1. half-Heusler HfCoBi: DFT-LDA me* 1.41 m_e